Computed values

crystal  space group  functional  energy relative to the P-62m order [meV/atom]
Ba2PbBr3I3  P3  DFT-HSE06  -5.065